DFT results

## Ba3SnN (space group P6_3/mmc)
PBEsol results
density of states within about 0.4 eV of the Fermi level: 0.807 states/eV per atom

## Ca3N (space group P63/mcm), O substituting for N, 1 in 6
HSE06 results
density of states within about 0.4 eV of the Fermi level: 0.418 states/eV per atom

## MoCoPt14 (space group P4/mmm)
r2SCAN results
density of states within about 0.4 eV of the Fermi level: 1.043 states/eV per atom
spin polarisation near the Fermi level: -2.36 %
largest spin moment on one atom: 2.345 μB

## LaRhAsO (space group P4/nmm), neutral As vacancy (VAs), 32-atom supercell
HSE06 results
density of states within about 0.4 eV of the Fermi level: 0.261 states/eV per atom

## Ti6C5O (space group C2/m)
PBEsol results
density of states within about 0.4 eV of the Fermi level: 0.275 states/eV per atom

## NbMo3Fe8 (space group P3m1)
PBEsol results
remark: doubtful
density of states within about 0.4 eV of the Fermi level: 1.243 states/eV per atom
spin polarisation near the Fermi level: 8.18 %
largest spin moment on one atom: 0.983 μB

## A15 Nb3Sn (space group Pm-3n), La substituting for Nb, 1 in 24
HSE06 results
density of states within about 0.4 eV of the Fermi level: 0.787 states/eV per atom

## TaNbCu2Al2 (space group Amm2), neutral Nb vacancy (VNb), 36-atom supercell
PBEsol results
remark: doubtful: the average over energy may be far from the value at the Fermi level itself, and can even change the other way
density of states within about 0.4 eV of the Fermi level: 0.601 states/eV per atom

## MgScAu4Zn2 (space group R-3m)
r2SCAN results
density of states within about 0.4 eV of the Fermi level: 0.331 states/eV per atom

## Sr2Cu4Ga3Sn (space group P-4m2), neutral Cu vacancy (VCu) (site 1 of 3), 30-atom supercell
PBEsol results
density of states within about 0.4 eV of the Fermi level: 0.454 states/eV per atom

## Mg4PdAg2 (space group R-3m), neutral antisite Mg on the Pd sublattice (MgPd), 28-atom supercell
OFR2 results
density of states within about 0.4 eV of the Fermi level: 0.325 states/eV per atom

## ZrRuRhGa (space group F-43m), Ti substitutional on Zr (TiZr), 1 in every 8 substituted
r2SCAN+D3(BJ) results
density of states within about 0.4 eV of the Fermi level: 0.146 states/eV per atom

## ThSi2-type YSi2 (space group I41/amd), V substituting for Y, 1 in 10
PBEsol results
density of states within about 0.4 eV of the Fermi level: 0.462 states/eV per atom
spin polarisation near the Fermi level: 1.51 %
net spin moment of the cell: 1.344 μB
largest spin moment on one atom: 1.089 μB

## Hf5TiC2N4 (space group C2/m), Zr substitutional on Hf (ZrHf) (site 2 of 3), 20% Zr substitution
r2SCAN results
density of states within about 0.4 eV of the Fermi level: 0.276 states/eV per atom

## BaAu3Ge (space group C2/m), Zn substitutional on Au (ZnAu) (4-fold site), 1 in every 18 substituted
r2SCAN+rVV10 results
density of states within about 0.4 eV of the Fermi level: 0.361 states/eV per atom

## Ti10PtSb5 (space group I422)
r2SCAN+D3(BJ)-ATM+SOC results
density of states within about 0.4 eV of the Fermi level: 0.829 states/eV per atom

## A15 Mo3Sn, Bi substitutional on Sn (BiSn), 1 in every 8 substituted
LDA results
density of states within about 0.4 eV of the Fermi level: 0.603 states/eV per atom

## ordered IrGa0.75Al0.25 (space group P4/mmm), neutral antisite Ir on the Ga sublattice (IrGa) (site 1 of 2), 32-atom supercell
r2SCAN results
density of states within about 0.4 eV of the Fermi level: 0.314 states/eV per atom

## Pd3Cu2In (space group C2/m), Sn substitutional on In (SnIn), 1 in every 6 substituted
SG4 results
density of states within about 0.4 eV of the Fermi level: 0.313 states/eV per atom

## Nb2GaN (space group P6_3/mmc)
r2SCAN results
remark: doubtful: it relaxed to a cell whose proportions differ from the given one's by over 8%
density of states within about 0.4 eV of the Fermi level: 0.321 states/eV per atom

## Ti5Si3N (space group P6_3/mcm), neutral Ti vacancy (VTi) (17-fold site), 36-atom supercell
PBEsol results
density of states within about 0.4 eV of the Fermi level: 0.579 states/eV per atom

## Ru2NiCu (space group P2/m), neutral Cu vacancy (VCu), 32-atom supercell
PBEsol results
density of states within about 0.4 eV of the Fermi level: 1.304 states/eV per atom

## Ba2UCoO6 (space group Fm-3m)
PBEsol+U results
remark: doubtful
density of states within about 0.4 eV of the Fermi level: 0.377 states/eV per atom
spin polarisation near the Fermi level: -99.39 %

## Sc6Ge2PTe3 (space group C2/m)
PBEsol results
density of states within about 0.4 eV of the Fermi level: 0.286 states/eV per atom
shear modulus (Hill average): 48.20 GPa
Young's modulus (Hill average): 119.9 GPa
Poisson's ratio (Hill average): 0.244
longitudinal speed of sound in a polycrystal: 5.222 km/s
transverse speed of sound in a polycrystal: 3.039 km/s